[PBEsol] W2Mo2BP (P21), +1% uniaxial strain along [100]: calculated band gap = 0.0 eV